First-principles data

When TiNi<sub>2</sub>Al<sub>5</sub> (I4/mmm, #139) is calculated with DFT-r2SCAN, the lattice constant a is 3.915 Å, the lattice constant c is 14.26 Å, the density is 4.559 g/cm³, the mean distance to the nearest neighbour is 2.496 Å and the mean distance from Ni to its 12 nearest neighbours is 2.578 Å. We ran DFT (LDA) on Zn substituting for Sn in Ti3Sn (Pm-3m) (1 in 8) (remark: doubtful: it includes the strain energy of another functional's geometry) and found that its substitution energy is 0.7 eV. We ran DFT-HSE06 on Ta<sub>4</sub>NbIr<sub>5</sub> (P4/mmm, #123) and found that its calculated band gap is 0.0 eV. We ran DFT-r2SCAN on Sn substituting for Ga (next to 4 P) in In5Ga2P5As2 (Cm) (1 in 6) (remark: doubtful) and found that its substitution energy is 1.1 eV. We ran DFT-PBEsol on the (10-10) surface of Pd2Sn (P-62m) (19.2 Å film) and found that its calculated band gap is 0.0 eV. In the lab, bulk Pd2Sn (C37, Pnma) shows a band gap of 0 eV (a metal, no gap). When the (100) surface of anti-ThCr2Si2-type Gd<sub>2</sub>BiO<sub>2</sub> (film thickness 3.9 Å) is calculated with DFT-r2SCAN, the largest spin moment on one atom is 6.891 μB. We ran r²SCAN+rVV10 on Co<sub>2</sub>ZnSi (Cmmm, #65) and found that its density of states within about 0.4 eV of the Fermi level is 0.477 states/eV per atom. When Ca<sub>3</sub>AuIn<sub>3</sub>SiGe (P-6, #174) is calculated with v2-sregTM, the calculated band gap is 0.0 eV.